{"compound": "isolated neutral Os–Pb diatomic system", "system": "screened-to-unscreened ratio of the internuclear potential, for the lowest state found", "method": "scalar-relativistic r²SCAN", "remark": "not checked against measurements", "Coulomb screening function at an internuclear distance of 1 Å": 0.00405, "Coulomb screening function at an internuclear distance of 1.1 Å": 0.00285}
{"compound": "reaction 1/2 [RhCl(PF3)2]2(g) + 1/10 Si2H6(g) → Rh(s) + 2 PF3(g) + 1/5 SiCl2(g) + 3/5 HCl(g)", "method": "r²SCAN+rVV10//rev-vdW-DF2", "remark": "this method missed its lab check, putting depositions too far uphill", "ΔE_elec of reaction [eV]": 1.63, "Gibbs reaction energy at 200 °C, all gases at 1 bar each [eV]": -0.18, "Gibbs reaction energy at 300 °C, all gases at 1 bar each [eV]": -0.52, "Gibbs reaction energy at 400 °C, all gases at 1 bar each [eV]": -0.86}
{"compound": "niobium-doped tetragonal Hf0.5Zr0.5O2 (P42/nmc), 12.5% of cation sites occupied by Nb, with compensating vacancies on 3.12% of cation sites", "system": "fully relaxed Zr14Hf13Nb4O64 supercell, one special quasi-random structure", "method": "DFT (r2SCAN)", "remark": "not checked against measurements; the tetragonal cell is distorted, and is tetragonal only on average", "mean high-frequency relative permittivity": 5.02}
{"compound": "a-TiO2 with 4.1 OH groups per nm² after chemisorption of Ru(DMBD)(CO)3 as Ru(DMBD)(CO)2* with loss of CO", "system": "reaction Ru(dmbd)(CO)2* + H2 → Ru(dmbd)(CO)2(H2) (which leaves the surface), 1.46 nm² supercell, gas pressure 10 Pa", "method": "transition-state theory on rev-vdW-DF2//r²SCAN+rVV10", "remark": "not checked against measurements; one patch of a glass that a learned potential made", "common logarithm of the net per-site reaction rate in s⁻¹ at 150 °C, competition from other reactions ignored": -1.5, "common logarithm of the net per-site reaction rate in s⁻¹ at 250 °C, competition from other reactions ignored": -0.4, "common logarithm of the net per-site reaction rate in s⁻¹ at 350 °C, competition from other reactions ignored": 0.3, "common logarithm of the net per-site reaction rate in s⁻¹ at 450 °C, competition from other reactions ignored": 0.9}
{"compound": "otherwise bare Ge(001)-(2×1)", "system": "reaction C2H5* → H* + C2H4(g) (β-hydride elimination; the group's β H atom goes to a surface Ge atom that is two bonds from its site) at the two atoms of one dimer (Ge-C2H5 and Ge-H), 2.56 nm² surface cell", "method": "HSE06-D3(BJ)//r²SCAN+rVV10", "remark": "not checked against measurements", "ΔE to the non-interacting products (reaction energy) [eV]": 2.10, "ΔE_rxn (adsorbed products, before desorption) [eV]": 1.41, "E_des of the gaseous product [eV]": 0.69}
{"compound": "Si3Ge (P-4m2) with a substitutional In concentration of 3.8×10²⁰/cm³ (1.04% of Si lattice sites)", "system": "ordered alloy, periodic array of neutral dopants, site beside 2 Si and 2 Ge, at the undoped r2SCAN lattice, site symmetry mm2, no spin-orbit coupling", "method": "DFT (r2SCAN)", "remark": "the same calculation in HSE06 missed its lab check; another form is close in energy, and other methods may prefer it", "optical effective mass of holes m*_opt [m0]": 0.353, "unscreened free-carrier plasma energy [eV]": 1.21}
{"compound": "bare W(110)", "system": "reaction Ru(tmm)(CO)3 → C7H5O3Ru* + H* (by C-H scission; Ru(tmm)(CO)3 = tricarbonyl(trimethylenemethane)ruthenium), 1.13 nm² cell, gas at 10 Pa", "method": "transition-state theory on optB88-vdW//r²SCAN+rVV10", "remark": "r2SCAN+rVV10 missed its lab check on sticking probabilities; the adsorbed molecule has a nearly broken bond", "common logarithm of the net per-site reaction rate in s⁻¹ at 150 °C, competition from other reactions ignored": 4.2, "common logarithm of the net per-site reaction rate in s⁻¹ at 250 °C, competition from other reactions ignored": 4.2, "common logarithm of the net per-site reaction rate in s⁻¹ at 350 °C, competition from other reactions ignored": 4.1, "common logarithm of the net per-site reaction rate in s⁻¹ at 450 °C, competition from other reactions ignored": 4.1}
{"compound": "AsEt3 adsorbed on hydroxylated α-Al2O3(0001), with 15.3 bridging OH per nm²", "system": "molecular adsorbate, areal density 0.73 nm⁻²", "method": "r²SCAN+rVV10", "E_def(surface) [eV]": 0.03, "energy cost of distorting the adsorbate from its free geometry to its adsorbed geometry [eV]": 0.02, "interaction energy of the strained adsorbate and surface in the distortion/interaction analysis [eV]": -0.77, "E_ads,nl (nonlocal dispersion part of the adsorption energy) [eV]": -0.41}